At the r²SCAN-D4/SMD//B3LYP-D4 level, H$_{3}$O⁺-mediated Ga–As bond hydrolysis in GaCl$_{2}$(H$_{2}$O)–AsH$_{2}$ (GaAs cluster model) in aqueous solution (hydrolytic pathway, 1 M etchant, 3 added explicit waters) (remark: this method missed its lab check; the metal has fewer neighbors than in many solids, so may react far more easily than its film; the metal may hold too few waters; ωB97M-V's barriers on metals are below measured ones) shows a Gibbs energy barrier at 25 °C (largest rise from the reactants or any minimum reached first) of 49.8 kJ/mol and a log10 of the Eyring rate per bond in s⁻¹ (25 °C, 1 mol/L of etchant) of 4.1. At the PBE0-D3(BJ)//ωB97X-D3(BJ) level, the gas-phase ion-pair formation e⁻ + ZnMe(hfac) → Zn(hfac)⁻ + CH3⁺ + e⁻ (hfac: hexafluoroacetylacetonato) (remark: not checked against measurements) shows a thermochemical threshold energy at 0 K of 10.74 eV. According to DFT (r2SCAN), a Si dangling bond (backed by three N) with added S near the interface of SiO2 on Si3N4 (2.0 Å from interface 1 on the amorphous Si$_{3}$N$_{4}$ side) (remark: one site in one model; the site was built around H, so may be tight; a lower structure may be missing; not checked against measurements) has a binding energy (positive if bound) relative to a free S atom (charge 0 before and after) of 3.93 eV, a binding energy (positive if bound) relative to a free S atom (charge -1 before and after) of 5.27 eV, a binding energy (positive if bound) relative to a free S atom (Fermi level at mid-gap of amorphous Si3N4) of 4.84 eV and a binding energy (positive if bound) relative to a free S atom (Fermi level at the CBM of amorphous Si3N4) of 5.27 eV. According to transition-state theory on HSE06-D3(BJ)//r²SCAN+rVV10, Mo(C6H6)2 adsorbed on a full inhibitor layer of acetic acid (bound by AcOH + NH2* → C2H3O2* + NH3; 4.3 per nm²), less one molecule per cell, on amorphous Si3N4 with 4.3 NH2 and 4.3 NH per nm² (1.16 nm² cell, gas at 10 Pa) (remark: not checked against measurements; a structure isn't fully relaxed; one patch of a glass that a learned potential made; the slab has a lower form; with estimated vibrations) has a log10 of the equilibrium fractional coverage by the intact molecule, ignoring reactions (250 °C) of -5.1. According to HISS, the Zn$_{\mathrm{Al}}$ defect in AlN (aluminum nitride) (net magnetization 1 μB (q = 0), 0 μB (q = -1)) (remark: such barriers missed their lab check, and real ones can be far lower) has a Marcus capture barrier (hole capture at charge -1) of 0.04 eV. At the HSE06+rVV10 on r²SCAN+rVV10 geometries level, single Nb atom on freestanding pristine monolayer 1H-MoTe$_{2}$ (remark: not checked against measurements; the top is a crossing of two electronic states; assumes that the spin changes freely) shows a barrier to pass through the sheet from its deepest site of 4.33 eV. According to r²SCAN-D4//ωB97X-D3(BJ), the gas-phase DEA reaction SO$_{2}$Br$_{2}$ + e⁻ → SOBr$_{2}$ + O⁻ (remark: not checked against measurements) has a thermochemical threshold energy at 0 K of 2.54 eV. According to r²SCAN with HSE06 band edges, the Mg$_{\mathrm{Al}}$ defect in rhombohedral aluminum fluoride (under the most favourable growth conditions for the dopant, Δμ_Mg = -9.34 eV and Δμ_Al = -12.23 eV relative to the elemental phases) (remark: not checked against measurements) has a formation energy with Fermi level at valence band top (charge -1) of 4.27 eV and a formation energy with Fermi level in mid gap of -0.99 eV. At the r²SCAN+rVV10 level, wurtzite GaN with Be on 12.5% of the cation sites and compensating vacancies on 4.17% of the N sites (unstressed, one Ga$_{42}$Be$_{6}$N$_{46}$ SQS, uniform polarity inversion across the flat-layer hexagonal state) (remark: this method missed its lab check; real films switch at far lower fields) shows an intrinsic coercive field from the path's steepest slope (forward) of 42.5 MV/cm and an intrinsic coercive field from the path's steepest slope (backward) of 39.6 MV/cm. At the PBEsol ΔSCF on HSE06 geometries level, a Si atom (bonded to 1 O at 1.66 Å and 3 Si at 2.33 to 2.45 Å; 0.6 Å into the Si from the Si/SiO2 interface at the channel's upper face) in a stack of Al$_{2}$O$_{3}$/SiO$_{2}$ on a (001)-oriented silicon substrate (remark: atoms' shifts narrowly missed their lab check; one small model of the interface; the frozen core made Si's shifts 12% too large in test molecules) shows a core-level Si 2p binding-energy shift (relative to the mean line inside the Si) of 0.93 eV, an initial-state part of the Si 2p shift (relative to the mean line inside the Si) of 0.62 eV and a final-state (screening) part of the Si 2p shift (relative to the mean line inside the Si) of 0.31 eV. At the RPBE//rev-vdW-DF2 level, the reaction Mo(NH2)(HF)F* → Mo(NH2)F* + HF* on Mo/N-terminated β-Mo2N(001) (remark: this method puts whole depositions too far uphill) shows a reaction energy (each species adsorbed separately) of 0.09 eV. At the DFT-PBEsol level, Ga1 Ni1 Y1 (Pnma, no. 62) (relaxed using the r2SCAN functional, b the shortest axis and c the longest) shows a mean Fermi velocity of 3.67 ×10⁵ m/s. According to rev-vdW-DF2, the dissociation of adsorbed CH$_{2}$C(C)CC(CH)CH$_{2}$ into adsorbed CH$_{2}$C(C)CC(CH)CH and H on Ru(10$\bar{1}$5) has a C-H distance in the transition state (breaking bond) of 1.57 Å, a magnitude of the transition state's imaginary frequency (rigid slab) of 894 cm-1, a net Bader charge on the adsorbate in the transition state of -1.60 e and a zero-point correction to the forward barrier of -0.20 eV. At the r²SCAN ΔSCF on r²SCAN+rVV10 geometries level, a C atom (bonded to 3 H and C) of intact adsorbed RuCpEt(CO)2 on Mo(110), with half a layer of O in threefold hollows (2×1) (coverage 0.89 per nm²) (remark: not checked against measurements) shows a core-level C 1s binding-energy shift (relative to C bonded to 3 H and C in gaseous RuCpEt(CO)2, after adding the adsorbate-free surface's work function) of -0.77 eV, an initial-state part of the C 1s shift (relative to C bonded to 3 H and C in gaseous RuCpEt(CO)2, after adding the adsorbate-free surface's work function) of 0.78 eV and a final-state (screening) part of the C 1s shift (relative to C bonded to 3 H and C in gaseous RuCpEt(CO)2, after adding the adsorbate-free surface's work function) of -1.55 eV. According to RPBE//rev-vdW-DF2, cyclo[CH(SiCl$_{3}$)CHCHCHCH]* to cyclo[CH(SiCl$_{2}$)CHCHCHCH]* + Cl* over Ru/Si-terminated CsCl-type RuSi(110) (remark: not checked against measurements) has a reaction energy (each species adsorbed separately) of -0.05 eV. According to r²SCAN+rVV10, SF$_{6}$ on a-Al$_{2}$O$_{3}$ with 7.2 F per nm² (coverage 0.90 × 10¹⁴ cm⁻², molecular state) (remark: one small patch, and a learned potential made the glass; the surface is metastable, as it has a lower form) has a net Bader charge on the adsorbate of -0.01 e and a vacuum level shift on adsorption of -0.58 eV. According to r²SCAN+rVV10, a gain peak (mostly the Si-H stretch of SiH bonded to three C; the higher in wavenumber of 2 such) in the infrared difference spectrum (after less before, reacting groups only, field normal to the surface, 20 cm-1 line width) of the step SiH4(g) → SiH3* + H* (at two bonded surface atoms (bare Si and bare C)) on H-terminated 4H-SiC(11$\bar{2}$0) (apart from the reaction site) (computational cell 1.1 nm² in area) (remark: not checked against measurements; the product may have lower forms) has an infrared intensity gained (per cell, as that of one line of the same height) of 12 km/mol. At the r²SCAN-D4/SMD//B3LYP-D4 level, the Ti-N bond-breaking reaction in wet etching of an oxidized titanium nitride surface (modeled as the cluster Ti(OH)$_{3}$-NHTi(OH)$_{3}$) by aqueous HF$_{2}$⁻ (plus 3 explicit H2O, etchant conc. 1 M, route beginning with attachment of the incoming group to the metal) (remark: this method missed its lab check; the metal has fewer neighbors than in many solids, so may react far more easily than its film; the metal may hold too few waters; ωB97M-V's barriers on metals are below measured ones; forms with a further bridge, which can be much lower, were left out) shows a Gibbs energy barrier at 25 °C (largest rise from the reactants or any minimum reached first) of 29.8 kJ/mol and a log10 of the Eyring rate per bond in s⁻¹ (25 °C, 1 mol/L of etchant) of 7.6. According to LC-ωPBE-D3(BJ)/SMD//B3LYP-D4, the reaction of H$_{3}$PO$_{4}$(aq) with the low-k SiOCH model cluster Si(OSiH$_{3}$)$_{2}$(CH$_{3}$)-OSiH$_{3}$ that cleaves the Si–O bond (with 3 extra explicit water molecules and 1 M etchant, via an associative route) (remark: this method missed its lab check; the change with temperature is unreliable) has a log10 of the Eyring rate per bond in s⁻¹ (80 °C, 1 mol/L of etchant) of -1.8 and a log10 of the Eyring rate per bond in s⁻¹ (160 °C, 1 mol/L of etchant) of -1.2. At the ωB97M-V/SMD//B3LYP-D4 level, the aqueous cleavage of the Si-Si bond of SiH2(OH)-SiH2CH3 (a cluster model of carbon-doped silicon) by F⁻ (with 3 extra explicit water molecules and 1 M etchant, via an associative route) (remark: this method missed its lab check; no saddle was found, so a constrained structure stands in for it) shows a Gibbs energy of the first transition state relative to the separated reactants (Si-F forms, 25 °C) of 47.8 kJ/mol. At the PBE0-D3(BJ)/SMD//B3LYP-D4 with no outer waters and a literature proton hydration energy level, the aqueous equilibrium C2H9N2⁺ ⇌ C2H8N2 + H⁺ (ligand, in any protonation state: ethylenediamine) (remark: the same calculation in ωB97M-V/SMD missed its lab check; the method's mean absolute error on like measurements is 3.8 log units) shows a pKa at 25 °C of 11.1. At the rev-vdW-DF2 level, the reaction Rh(EtCp)(cod)* → Rh(cyclo[CCH2CH2CHCHCH2CH2CH])(EtCp)* + H* on Rh(211) (cod: 1,5-cyclooctadiene) shows a C-H distance in the transition state (breaking bond) of 1.57 Å, a magnitude of the transition state's imaginary frequency (rigid slab) of 742 cm-1, a net Bader charge on the adsorbate in the transition state of -0.18 e and a zero-point correction to the forward barrier of -0.12 eV. According to harmonic transition-state theory on r²SCAN+rVV10//rev-vdW-DF2, the reaction O2* → 2 O* on Si-terminated Mo3Si(110) (remark: the same calculation in rev-vdW-DF2 missed its lab check on barriers; a lower minimum than the products' lies just after the saddle; it probably has a faster way to split) has a log10 of the backward rate constant in s⁻¹ (300 °C, per site at unit coverages) of -20.3. At the DFT (r2SCAN) level, InP (F-43m) with a substitutional selenium concentration of 1.2×10²¹ cm⁻³ (6.25% of the phosphorus sublattice) (periodically repeated neutral impurities, r2SCAN+rVV10 lattice of the pure host) (remark: the same calculation in HSE06 missed its lab check) shows a change from spin-orbit coupling in the optical effective mass (undoped host with as many electrons in rigid bands) of 0.0 %. At the HSE06 on r²SCAN geometries level, an O atom (bonded to 1 Ga and 2 Zn at 1.86 to 1.94 Å) in amorphous In-Ga-Zn oxide (In:Ga:Zn = 5:1:3) (defect-free, quenched sample 2) (remark: such values missed their lab check; a learned potential made the glass) shows a quadrupole coupling C_Q of ¹⁷O of 5.25 MHz. At the r²SCAN+rVV10 level, the reaction SiH3(nBu) → C4H11Si* + H* (by C-H scission, with the H going to the surface's N; SiH3(nBu) = butylsilane) on bare TiN(100) (1.16 nm² cell) (remark: not checked against measurements) shows a reaction energy (from the separated reactants to the adsorbed products, with the surface annealed) of -0.25 eV. According to r²SCAN+rVV10//rev-vdW-DF2, Al(Me-AMD)(CH$_{3}$)$_{2}$ adsorbed on Al/Co-terminated CoAl(110) (Me-amd: N,N'-dimethylacetamidinate) (remark: the same calculation in rev-vdW-DF2 missed its lab check on binding energies; a bond is so stretched that an adsorbate may be little more than its pieces; the slab's lower magnetic state isn't used) has a harmonic free energy of adsorption at 10 Pa (200 °C) of -0.77 eV, a harmonic free energy of adsorption at 10 Pa (300 °C) of -0.44 eV and a harmonic free energy of adsorption at 10 Pa (400 °C) of -0.11 eV. According to HSE06+rVV10 on r²SCAN+rVV10 geometries, isolated Al atom on substrate-free 1H-MoSe$_{2}$ single layer with two side-by-side through-thickness Se divacancies (remark: not checked against measurements; leaving the opening costs more) has a barrier to pass through the sheet from its deepest site of 0.33 eV. According to PBEsol on r²SCAN geometries, S_Se at the (111) CTB in ZnSe (zinc selenide) (F$\bar{4}$3m, no. 216) (rotational twin, defect charge q = 0) (remark: not checked against measurements) has a segregation energy (on the site nearest the fault plane, negative if bound) of 0.001 eV and a segregation energy (on the lowest site near the fault, negative if bound) of 0.000 eV. According to ωB97X-D3(BJ), gaseous Si(NMe2)(OMe)2⁻ (singlet, anion of: (dimethylamido)dimethoxosilicon) has a Si-N distance of 1.796 Å, a shortest Si-O distance (center to ligand) of 1.741 Å, a longest Si-O distance (center to ligand) of 1.752 Å, a N-Si-O angle of 98 degrees and a O-Si-O angle of 94 degrees. At the ωB97M-V//PBE0-D3(BJ) level, gaseous [V(NH2)4]2 (remark: spin-contaminated; a ground state's spin is unsure) shows an energy of the triplet relative to the singlet of 0.4 kJ/mol. According to DFT (r2SCAN), wz-AlN with Sc on 16.7% of all cation sites, added plane by plane to adjacent (0001) layers (fully relaxed Al$_{40}$Sc$_{8}$N$_{48}$ supercell, single-domain) has a piezoelectric constant e33 of 1.50 C/m², a piezoelectric constant e31 of -0.53 C/m², a piezoelectric constant e15 of -0.34 C/m² and a piezoelectric constant e31,f of a clamped film of -1.09 C/m².